DFT results

According to r2SCAN meta-GGA, RaSrBr4 [R-3m, No. 166] has an a-axis length of 5.434 Å, a c of 26.39 Å, a crystallographic density D_x of 4.675 g/cm³, a mean NN distance of 3.237 Å and an avg. distance from Sr to its 8 NNs of 3.252 Å.
According to HSE06 hybrid DFT, double perovskite Rb2NaInF6 has an a-axis length of 8.749 Å, a crystallographic density D_x of 4.192 g/cm³, a mean NN distance of 2.303 Å and an avg. distance from Rb to its 12 NNs of 3.095 Å. When it is measured, a = 8.674 Å (cubic elpasolite).
At the r2SCAN meta-GGA level, NiPdAg2O4 [P2/m, No. 10] (+2% isotropic strain within the (001) plane) shows an a-axis length of 6.244 Å, a length of lattice vector b of 2.932 Å, a c of 6.269 Å, a crystallographic density D_x of 7.228 g/cm³, a mean NN distance of 1.988 Å and a min. Ag–1NN distance of 2.096 Å.
According to r2SCAN meta-GGA, HfAu4Zn [P-1, No. 2] has an a-axis length of 3.531 Å, a length of lattice vector b of 4.998 Å, a c of 6.727 Å, a crystallographic density D_x of 16.35 g/cm³, a mean NN distance of 2.778 Å and an avg. distance from Hf to its 10 NNs of 2.874 Å.
According to HSE06 hybrid DFT, BiNbO4 (bismuth niobate) [Cmc21, No. 36] has an a-axis length of 3.891 Å, a length of lattice vector b of 15.17 Å, a c of 5.681 Å, a crystallographic density D_x of 7.248 g/cm³, a mean NN distance of 1.997 Å and an avg. distance from Bi to its 7 NNs of 2.459 Å. Experimentally, BiNbO4 (phase not stated) has a density of 7.297 g/cm³ (from XRD lattice parameters).
At the r2SCAN meta-GGA level, MnGaSi [P4/nmm, No. 129] shows an a-axis length of 3.025 Å, a c of 7.910 Å, a crystallographic density D_x of 7.006 g/cm³, a mean NN distance of 2.443 Å and an avg. distance from Mn to its 14 NNs of 2.671 Å.
At the r2SCAN meta-GGA level, Cs2SeI4 [I4/mmm, No. 139] (+1.2% isotropic strain within the (001) plane) shows an a-axis length of 8.559 Å, a c of 10.24 Å, a crystallographic density D_x of 3.773 g/cm³, a mean NN distance of 3.160 Å, a min. Se–1NN distance of 2.836 Å and a maximum first-shell bond length around selenium of 2.836 Å.
At the r2SCAN meta-GGA level, MgZn2O3 [I4/mmm, No. 139] (+1.5% isotropic strain within the (001) plane) shows an a-axis length of 3.054 Å, a c of 12.57 Å, a crystallographic density D_x of 5.755 g/cm³, a mean NN distance of 2.090 Å, a min. Zn–1NN distance of 2.100 Å and a maximum first-shell bond length around zinc of 2.159 Å.
At the r2SCAN meta-GGA level, AlB4N5 [I-4m2, No. 119] shows an a-axis length of 2.644 Å, a c of 19.15 Å, a crystallographic density D_x of 3.479 g/cm³, a mean NN distance of 1.613 Å, a min. Al–1NN distance of 1.809 Å and a maximum first-shell bond length around aluminum of 1.809 Å.
At the r2SCAN meta-GGA level, C40 VSi2 [P6222] shows an a-axis length of 4.532 Å, a c of 6.321 Å, a crystallographic density D_x of 4.746 g/cm³ and a mean NN distance of 2.472 Å. As measured, VSi2 (P6222) has a = 4.6, c = 6.4 Å (hexagonal) and a density of 4.71 g/cm³ (CrSi2 type, X-ray density).
According to r2SCAN meta-GGA, AgGaS2 (silver gallium sulfide) [P3m1, No. 156] has an a-axis length of 3.569 Å, a c of 6.846 Å, a crystallographic density D_x of 5.315 g/cm³, a mean NN distance of 2.444 Å and a shortest Ag nearest-neighbor distance of 2.426 Å. In the lab, AgGaS2 (chalcopyrite, I-42d) shows a density of 4.72 g/cm³ (X-ray).
According to r2SCAN meta-GGA, ordered Hf1.5Ti0.5Rh [P4mm, No. 99] has an a-axis length of 3.196 Å, a c of 10.42 Å, a crystallographic density D_x of 12.31 g/cm³, a mean NN distance of 2.779 Å, a min. Ti–1NN distance of 2.715 Å and a maximum first-shell bond length around titanium of 3.499 Å.
At the r2SCAN meta-GGA level, MoSi2-type Au2Al [I4/mmm, No. 139] (+1% isotropic strain within the (001) plane) shows an a-axis length of 3.378 Å, a c of 8.688 Å, a crystallographic density D_x of 14.10 g/cm³, a mean NN distance of 2.741 Å, a min. Al–1NN distance of 2.752 Å and a maximum first-shell bond length around aluminum of 3.378 Å.
According to r2SCAN meta-GGA, Ag4Al [Immm, No. 71] (pressure: 15 GPa) has an a-axis length of 2.831 Å, a length of lattice vector b of 3.772 Å, a c of 14.16 Å, a crystallographic density D_x of 10.07 g/cm³, a mean NN distance of 2.736 Å and a min. Al–1NN distance of 2.720 Å.
At the r2SCAN meta-GGA level, BaPtSnGe2 [Fmm2, No. 42] shows an a-axis length of 6.672 Å, a length of lattice vector b of 6.702 Å, a c of 10.52 Å, a crystallographic density D_x of 8.422 g/cm³, a mean NN distance of 2.772 Å and an avg. distance from Sn to its 5 NNs of 2.824 Å.
According to r2SCAN meta-GGA, Cr4N [Cmmm, No. 65] (pressure: 5 GPa) has an a-axis length of 5.495 Å, a length of lattice vector b of 6.804 Å, a c of 2.712 Å, a crystallographic density D_x of 7.271 g/cm³, a mean NN distance of 1.913 Å and a min. N–1NN distance of 1.907 Å.
At the r2SCAN meta-GGA level, NbIr3 [P63/mmc, No. 194] shows an a-axis length of 5.544 Å, a c of 4.455 Å, a crystallographic density D_x of 18.75 g/cm³ and a mean NN distance of 2.735 Å. Experimentally, NbIr3 (L12, Pm-3m) has a density of 18.8 g/cm³.
At the r2SCAN meta-GGA level, MgGa [P-6m2, No. 187] shows an a-axis length of 3.164 Å, a c of 4.457 Å, a crystallographic density D_x of 4.040 g/cm³ and a mean NN distance of 2.882 Å.
At the r2SCAN meta-GGA level, SrMgZn2F8 [Cmmm, No. 65] shows an a-axis length of 6.692 Å, a length of lattice vector b of 7.031 Å, a c of 6.648 Å, a crystallographic density D_x of 4.190 g/cm³, a mean NN distance of 2.046 Å and a min. Zn–1NN distance of 1.967 Å.
According to DFT (PBEsol), Pd4Ni [I4/mmm, No. 139] (uniaxial [110] strain of -2%) has an a-axis length of 2.699 Å, a c of 18.88 Å, a crystallographic density D_x of 11.70 g/cm³, a mean NN distance of 2.609 Å, a min. Ni–1NN distance of 2.548 Å and a maximum first-shell bond length around nickel of 2.699 Å.
At the r2SCAN meta-GGA level, Co2NiCu3Sn6 [R-3, No. 148] (pressure: 12 GPa) shows an a-axis length of 6.743 Å, a c of 14.75 Å, a crystallographic density D_x of 9.258 g/cm³, a mean NN distance of 2.485 Å, a min. Sn–1NN distance of 2.514 Å and a maximum first-shell bond length around tin of 2.613 Å.
According to r2SCAN meta-GGA, VAg4 [Fmmm, No. 69] has an a-axis length of 3.942 Å, a length of lattice vector b of 3.937 Å, a c of 21.14 Å, a crystallographic density D_x of 9.767 g/cm³, a mean NN distance of 2.786 Å and an avg. distance from Ag to its 12 NNs of 2.865 Å.
At the r2SCAN meta-GGA level, Y3Ru2In [P4/mmm, No. 123] shows an a-axis length of 3.466 Å, a c of 10.96 Å, a crystallographic density D_x of 7.365 g/cm³, a mean NN distance of 2.987 Å, a min. Y–1NN distance of 2.912 Å and a maximum first-shell bond length around yttrium of 3.466 Å.
According to HSE06 hybrid DFT, Pb6CdSe7 [I4/mmm, No. 139] has an a-axis length of 4.342 Å, a c of 42.59 Å, a crystallographic density D_x of 7.892 g/cm³, a mean NN distance of 2.921 Å, a min. Cd–1NN distance of 2.758 Å and a maximum first-shell bond length around cadmium of 3.071 Å.
At the r2SCAN meta-GGA level, CaLa2PtAl3Ge2 [Amm2, No. 38] shows an a-axis length of 4.361 Å, a length of lattice vector b of 12.47 Å, a c of 7.268 Å, a crystallographic density D_x of 6.212 g/cm³ and a mean NN distance of 2.840 Å.
According to r2SCAN meta-GGA, CsRbOsO2F4 [Cm, No. 8] (-3% isotropic strain within the (001) plane) has an a-axis length of 10.11 Å, a length of lattice vector b of 6.068 Å, a c of 5.064 Å, a crystallographic density D_x of 5.524 g/cm³, a mean NN distance of 2.120 Å and a min. Cs–1NN distance of 2.991 Å.
According to DFT (PBEsol), CsVCl6 [C2/m, No. 12] has an a-axis length of 10.39 Å, a length of lattice vector b of 6.883 Å, a c of 8.159 Å, a crystallographic density D_x of 2.773 g/cm³, a mean NN distance of 2.412 Å and a lattice parameter β (conventional cell) of 125.5 °.
According to r2SCAN meta-GGA, V4GaGe [P4/mmm, No. 123] (-1% isotropic strain within the (001) plane) has an a-axis length of 3.121 Å, a c of 8.258 Å, a crystallographic density D_x of 7.144 g/cm³, a mean NN distance of 2.565 Å, a min. V–1NN distance of 2.527 Å and a maximum first-shell bond length around vanadium of 3.121 Å.
According to DFT (PBEsol), Sr2Ca [I4/mmm, No. 139] has an a-axis length of 4.103 Å, a c of 17.09 Å, a crystallographic density D_x of 2.486 g/cm³ and a mean NN distance of 4.002 Å.
According to DFT (PBEsol), PbScO2F [P21/m, No. 11] (remark: doubtful) has an a-axis length of 4.970 Å.
According to r2SCAN meta-GGA, Cd2Zn4SeS5 [P1, No. 1] (uniaxial [001] strain of +3%) has an a-axis length of 6.765 Å, a length of lattice vector b of 6.817 Å, a c of 7.068 Å, a crystallographic density D_x of 4.546 g/cm³, a mean NN distance of 2.382 Å and a min. S–1NN distance of 2.325 Å.
At the r2SCAN meta-GGA level, RhPdAs [P4/nmm, No. 129] shows an a-axis length of 3.885 Å, a c of 6.175 Å, a crystallographic density D_x of 10.13 g/cm³ and a mean NN distance of 2.413 Å.